Computed values

clean a-InGaZnO$_{4}$ slab, reaction AlMe3 → AlMe2* + Me* (dissociative adsorption), in-plane supercell area of 1.16 nm² by HSE06-D3(BJ)//r²SCAN+rVV10 (remark: not checked against measurements; one patch of a glass that a learned potential made) -> ΔE$_{ads}$ of the pre-reaction complex (negative when bound) -2.44 eV, reaction energy relative to the separated reactants -3.27 eV, reaction energy (from the separated reactants to the product, at the best site found) -4.03 eV
α-cristobalite SiO$_{2}$(101) with single silanols (one OH per surface Si) at 4.9 per nm², reaction O-Si(nPr)(OMe)2* + H → O-Si(OMe)2* + C3H8 (ligand's removal by a hydrogen atom; following O-H* + Si(nPr)(OMe)3 → O-Si(nPr)(OMe)2* + MeOH; the grafted Si is bonded to one O of the surface), A = 1.63 nm² per surface cell by RPBE//r²SCAN+rVV10 (remark: not checked against measurements) -> adsorption energy of the reactant before it reacts (negative values mean binding) 0.04 eV, ΔE$_{rxn}$ from the separated reactants to the separated products -1.14 eV, reaction energy excluding product desorption (separated reactants to adsorbed products) -0.87 eV, desorption energy of the gas-phase product -0.28 eV
(2×1)-reconstructed Si(100) surface with each dimer atom capped by a single F, etch step (*Ge)(*Si)SiF2 + HF(g) → (*Ge)SiF3 + *SiH (HF breaking the Si-Si back bond; once the site has reacted with 1 F2; Ge in place of one of the site's Si neighbours), simulation cell of 1.18 nm² by HSE06-D3(BJ)//r²SCAN+rVV10 with a CCSD(T) cluster correction (remark: not checked against measurements) -> ΔE$_{ads}$ prior to reaction (< 0 when bound) -0.26 eV, reaction energy from separated reactants to product -1.25 eV
adsorbate-free InN(10-10), reaction Ga(CH3)3(g) → Ga(CH3)2* + CH3* (dissociative adsorption; Ga(CH3)2 goes to the N atom and CH3 to the In atom) at two bonded surface atoms (bare In and bare N), A = 1.61 nm² per surface cell by rev-vdW-DF2//r²SCAN+rVV10 (remark: not checked against measurements) -> adsorption energy of the reactant before it reacts (negative values mean binding) -1.52 eV, reaction energy relative to the separated reactants -2.26 eV
β-Si$_{3}$N$_{4}$(0001) surface with 6.0 NH$_{2}$/nm² and 6.0 NH/nm², reaction N-Hf(NMe2)3* + N2H4 → N-Hf(NMe2)2(NHNH2)* + HNMe2 (co-reactant's ligand exchange; following N-H* + Hf(NMe2)4 → N-Hf(NMe2)3* + HNMe2; the grafted Hf is bonded to one NH and one NH2 of the surface), A = 1.50 nm² per surface cell by RPBE//r²SCAN+rVV10 (remark: not checked against measurements) -> adsorption energy of the reactant before it reacts (negative values mean binding) -0.26 eV, ΔE$_{rxn}$ from the separated reactants to the separated products -0.20 eV, reaction energy for the lowest-energy site found, between separated reactants and separated products -0.40 eV, reaction energy excluding product desorption (separated reactants to adsorbed products) 0.09 eV, desorption energy of the gas-phase product -0.29 eV
otherwise hydrogen-terminated 4H-SiC(000-1) surface with steps one bilayer high, reaction SiH3CH3(g) → SiH2CH3* + H* (dissociative adsorption; SiH2CH3 goes to the C atom and H to the Si atom) at an atom of a step's edge and a top atom bonded to it (bare Si and bare C), A = 2.62 nm² per surface cell by r²SCAN+rVV10 (remark: not checked against measurements) -> adsorption energy of the reactant before it reacts (negative values mean binding) -0.49 eV, reaction energy relative to the separated reactants -3.16 eV
adsorbate-free AlN(10-10), reaction Mg(C5H5)2(g) → MgC5H5* + C5H5* (dissociative adsorption; MgC5H5 goes to the N atom and C5H5 to the Al atom) at two bonded surface atoms (bare Al and bare N), A = 1.23 nm² per surface cell by r²SCAN+rVV10 (remark: not checked against measurements; crowded by its periodic images) -> adsorption energy of the reactant before it reacts (negative values mean binding) -3.51 eV
clean Si(001)-2×1, reaction C2H4(g) → C2H4* (addition to dangling bonds; one C atom bonds to each site) at neighbouring atoms of two dimers in one row (bare Ge and bare Ge), 2.36 nm² cell by rev-vdW-DF2//r²SCAN+rVV10 (remark: not checked against measurements) -> adsorption energy of the reactant before it reacts (negative values mean binding) -0.59 eV
bare Ta(110), reaction Ru(dmbd)(CO)3 → Ru(dmbd)(CO)2* + CO* (dissociative adsorption; dmbd = 2,3-dimethylbutadiene), 1.23 nm² cell by r²SCAN+rVV10 (remark: not checked against measurements) -> adsorption energy of the reactant before it reacts (negative values mean binding) -8.10 eV, reaction energy relative to the separated reactants -8.55 eV
bare TiN(100), reaction Si2Cl6 → SiCl3* + SiCl3* (dissociative adsorption; SiCl3 = trichlorosilyl), 1.16 nm² cell by r²SCAN+rVV10 (remark: not checked against measurements) -> adsorption energy of the reactant before it reacts (negative values mean binding) -3.07 eV, reaction energy relative to the separated reactants -2.90 eV, reaction energy at the most stable site found, from separated reactants to product -3.40 eV
H/Ge(110) at a coverage of one H on every top-layer Ge atom, etch step (*Ge)(*GeH)2GeH + HBr(g) → (*Ge)(*GeH)GeHBr + *GeH2 (HBr breaking the Ge-Ge chain bond), simulation cell of 1.36 nm² by RPBE//r²SCAN+rVV10 (remark: not checked against measurements) -> ΔE$_{ads}$ prior to reaction (< 0 when bound) 0.04 eV, reaction energy from separated reactants to product 0.85 eV
hydroxylated monoclinic HfO2(-111), with 2.3 terminal OH and 2.3 bridging OH per nm², reaction O-H* + Ru(EtCp)2 → O-Ru(EtCp)* + EtCpH (first ligand exchange), 1.31 nm² cell by RPBE//r²SCAN+rVV10 (remark: not checked against measurements; the reference surface relaxed to a lower form) -> adsorption energy of the reactant before it reacts (negative values mean binding) 0.50 eV, ΔE$_{rxn}$ from the separated reactants to the separated products 2.05 eV, reaction energy for the lowest-energy site found, between separated reactants and separated products 1.57 eV, reaction energy excluding product desorption (separated reactants to adsorbed products) 2.64 eV, desorption energy of the gas-phase product -0.59 eV
bare anatase TiO$_{2}$(101), etch step Cl2(g) → Cl (on 1 O) + Cl (on 1 Ti) (Cl2 breaking its Cl-Cl bond), surface area of 1.16 nm² per cell by HSE06-D3(BJ)//r²SCAN+rVV10 (remark: not checked against measurements) -> ΔE$_{ads}$ before reaction (negative if bound) -0.47 eV, reaction energy from the separated reactants to the product -0.10 eV
monolayer h-BN, etch step F2(g) → F (near the surface, with no covalent bond to it) + F (on 1 B) (F2 breaking its F-F bond), simulation cell of 1.35 nm² by rev-vdW-DF2//r²SCAN+rVV10 (remark: not checked against measurements) -> ΔE$_{ads}$ prior to reaction (< 0 when bound) -0.38 eV
bare monoclinic ZrO$_{2}$(-111), reaction Hf(NEtMe)4 → Hf(NEtMe)3* + NEtMe* (dissociative adsorption), A = 1.33 nm² per surface cell by RPBE//r²SCAN+rVV10 (remark: not checked against measurements; a more strongly bound state lies off this path) -> adsorption energy of the reactant before it reacts (negative values mean binding) 0.62 eV
otherwise clean GaN(10-10), reaction NH3(g) + CH3* → NH2* + CH4(g) (exchange with a surface group; the molecule's H atom bonds to the surface group's C atom, and the rest of the molecule stays on the surface) at a surface Al atom next to N, a neighbouring N bears H, 1.32 nm² cell by rev-vdW-DF2//r²SCAN+rVV10 (remark: not checked against measurements) -> adsorption energy of the reactant before it reacts (negative values mean binding) -1.56 eV, ΔE$_{rxn}$ from the separated reactants to the separated products -0.91 eV, reaction energy excluding product desorption (separated reactants to adsorbed products) -1.10 eV, desorption energy of the gas-phase product 0.19 eV